DFT results

formula & space group & theory & result \\
\hline
Ag$_2$CuZnF$_6$ & P2$_1$/c, no. 14 & r2SCAN+U & largest spin moment within a sphere 0.80 μB; best other order less best altermagnet -1.8 meV per magnetic atom \\
HfCo$_6$Al$_5$ & Cmmm, no. 65 & r2SCAN & largest spin moment within a sphere 0.79 μB \\
PtInF$_6$ & P$\bar{1}$, no. 2 & r2SCAN & largest spin moment within a sphere 0.55 μB \\
Sc$_6$Mn$_2$Bi & Immm, no. 71 & r2SCAN & largest spin moment within a sphere 3.16 μB \\